Simulation summary

Si 2p3/2 in Zn2SiO4 [I-42d, no. 122] was studied in HSE06, where its core-electron binding energy (CEBE) measured from the VB top equals 98.36 eV. Within HSE06, As 3d5/2 in zinc-blende GaAs is found to have a core-electron binding energy (CEBE) measured from the VB top of 40.06 eV. Cu 2p in kesterite Cu2ZnSnSe4 (reference: copper, in space group 225) was studied in r²SCAN, where its core-electron binding energy (CEBE) measured from the VB top equals 932.13 eV, its core-level binding energy shift equals -0.57 eV, its initial-state component of the XPS chemical shift equals -1.31 eV and its relaxation contribution to the binding energy shift equals 0.74 eV. Si 2p in orthorhombic MgSiN2 [Pna2_1, no. 33] (reference: silicon, in space group 227) was studied in r²SCAN, where its core-electron binding energy (CEBE) measured from the VB top equals 99.27 eV, its core-level binding energy shift equals 0.48 eV, its initial-state component of the XPS chemical shift equals -1.04 eV and its relaxation contribution to the binding energy shift equals 1.52 eV. Cd 3d5/2 in Cd3ZnTe4 [P-43m, no. 215] was studied in HSE06, where its core-electron binding energy (CEBE) measured from the VB top equals 402.17 eV. Ga 2p3/2 in CuPt-ordered GaAlAs2 was studied in HSE06, where its core-electron binding energy (CEBE) measured from the VB top equals 1113.58 eV. The O 1s core level of HfZrO4 [P-4m2] (reference: IrO2, in space group 136) was studied in r²SCAN, where its core-electron binding energy (CEBE) measured from the VB top equals 527.69 eV, its core-level binding energy shift equals -2.31 eV, its initial-state component of the XPS chemical shift equals -3.86 eV and its relaxation contribution to the binding energy shift equals 1.55 eV. The La 3d5/2 core level of rhombohedral LaGaO3 [R-3c] was studied in HSE06, where its core-electron binding energy (CEBE) measured from the VB top equals 827.34 eV.